Calculated properties

triclinic MgMnP2O7 (P-1, #2) / r²SCAN+U / shear modulus 59.2 GPa / Young's modulus 153 GPa / Poisson ratio 0.29 / density 3.47 g/cm³ / hydrostatic bulk modulus 119 GPa / universal anisotropy index 0.79